Calculated properties

CdGeS in #44, start: r²SCAN, carriers: electrons | G0W0@r2SCAN, with spin-orbit coupling where it matters, averaged at 300 K, over all directions | ⟨m_e*⟩ (G₀W₀) 0.11 mₑ
ScInS2 in R-3m | G0W0@r2SCAN, with spin-orbit coupling where it matters, averaged at 300 K, over all directions | ⟨m_e*⟩ (G₀W₀) 0.70 mₑ
Ag2Hg5GeS8 in #119, start: r²SCAN, carriers: electrons | G0W0@r2SCAN, with spin-orbit coupling where it matters, averaged at 300 K, over all directions | ⟨m_e*⟩ (G₀W₀) 0.14 mₑ
ZnPdO3 in P-31c | G0W0@r2SCAN, with spin-orbit coupling where it matters, averaged at 300 K, over all directions | ⟨m_e*⟩ (G₀W₀) 1.09 mₑ